First-principles data

We ran r2SCAN+rVV10 on a free-standing (101) film of 8 cation layers cut from polar orthorhombic (Pca21) ZrO2 (polar axis c, with 1 × (3 O replaced by 2 N) on each face per 37 Å² cell, faces named by its polarization as cut) (remark: not checked against measurements; the film left that phase as it relaxed, and what it became depends on the search) and found that its ⟨d_bond⟩ in cation layer 7 from the P+ face is 2.160 Å and its ⟨d_bond⟩ in cation layer 8 from the P+ face is 2.072 Å.

We ran r2SCAN+rVV10 on a freestanding HfO2 membrane with (011) faces and 8 cation layers, derived from the polar oIII polymorph (Pca2_1) (polar axis ∥ c, double-sided HCl adsorption at 1 per 37 Å² per face) (remark: not checked against measurements; it may have no barrier to the lower form; only metastable) and found that its ⟨d_bond⟩ in cation layer 7 from the P+ face is 2.120 Å and its ⟨d_bond⟩ in cation layer 8 from the P+ face is 2.133 Å.